DFT results

Task: estimate the r2SCAN result for Ba7Al13 in P-3m1.
Answer: wavelength (dip in reflectance) 620 nm and reflectance (dip in reflectance) 53 %

Task: estimate the r2SCAN result for SrMg2AuGa in I4mm.
Answer: wavelength (dip in reflectance) 720 nm and reflectance (dip in reflectance) 63 %

Q: What does r²SCAN+rVV10 give for AsTe2 in Pnma?
A: The wavelength (dip in reflectance) is 550 nm and the reflectance (dip in reflectance) is 49 %.

Task: estimate the r2SCAN result for Ti2MoCo in Fm-3m.
Answer: wavelength (dip in reflectance) 650 nm and reflectance (dip in reflectance) 56 %